First-principles data

With r2SCAN+D3(BJ), we obtain for Sn3MgO4 [P4mm] (at 1 GPa) a hole mass (harmonic mean over directions) of 0.958 m_e. Calculations on PdPt2La3Mg3 [P-62m] (+1% biaxial strain in the (0001) plane, other dimensions held) with PET-OMat-S (machine-learned potential) yield an energy relative to the unstrained cell of 1.932 meV/atom and a mean in-plane stress, positive in tension of 1.270 GPa. With r2SCAN, we obtain for CaCu3O4 [Cmmm] (-1% uniaxial strain along [010]) a net magnetic moment of 0.12 μB per atom. Calculations on SnGeO3 [P21/m] with optB88-vdW yield a mean electron effective mass of 0.45 electron masses. With GAM, we obtain for FeCe2Ge4 [Amm2] (+2% uniaxial strain along [100]) a net magnetic moment of 0.46 μB per atom. With PBEsol, we obtain for Cu6AgNi [Pmm2] (+1% biaxial strain in the (010) plane) a volume of 12.1 Å³ per atom. Calculations on AlKSeTe [P21] with r2SCAN yield a hole mass (harmonic mean over directions) of 1.330 m_e and an energy relative to the I212121 order of -12.64 meV/atom. Calculations on CuLi2SbS4 [Pc] with Hartree-Fock yield a calculated band gap of 8.97 eV. Calculations on BiBa2Li2Sb [Imma] (-2% biaxial strain in the (001) plane) with HSE06 yield a calculated band gap of 0.62 eV. With vdW-DF3-opt1, we obtain for TeAsI [P3m1] a formation energy of -0.29 eV per atom. With r2SCAN, we obtain for CsIrF6 [R-3m] (+1.5% uniaxial strain along [0001], other dimensions held) a spin polarisation near the Fermi level of -100 %, a largest spin moment on one atom of 1.297 μB, an energy relative to the unstrained cell of -0.079 meV/atom and a uniaxial stress, positive in tension of 0.482 GPa. Calculations on Mn2PbF6 [P-31m] with DSH yield a calculated band gap of 7.19 eV. Calculations on TaRbP2O8 [C2/m] (+1.5% uniaxial strain along [001], other dimensions held) with HSE06 yield a calculated band gap of 5.04 eV. With HISS, we obtain for Mn3Si [Pm-3n] (at 6 GPa) a calculated band gap of 0.00 eV. Measurements on Mn3Si (Fm-3m) at ambient pressure find a band gap of 0 eV (metallic, no gap). Calculations on Hf2Pt6B [Fm-3m] (on the lattice of Ti2Pt6B) with PBEsol yield a density of states within about 0.2 eV of the Fermi level of 1.036 states/eV per atom. Calculations on CuGaAs2Se6 [P-31c] (on the lattice of CuGaP2Se6) with r2SCAN+D3(BJ) yield a mean distance to the nearest neighbour of 2.370 Å and a mean distance from the As site to its 4 nearest neighbours of 2.339 Å.